Computed values

PdPtTe4 in P2/m by r2SCAN+rVV10 → distance between the nearest platinum and tellurium atoms 2.69 angstrom, distance between the nearest palladium and tellurium atoms 2.70 angstrom
ZnS in P3m1, excess electron self-trapped as a small polaron by DFT (r2SCAN) (remark: no self-trapped carrier was found) → energy gain of the trapped state over the delocalized state 0.00 eV
Ag2GeTe2S in Cmc21, self-trapped hole by r2SCAN+rVV10 (remark: no self-trapped carrier was found) → energy gain of the trapped state over the delocalized state 0.00 eV
MnAsS in Pmn21, (010) surface, ending in S over Mn by DFT (r2SCAN) → work function 5.63 eV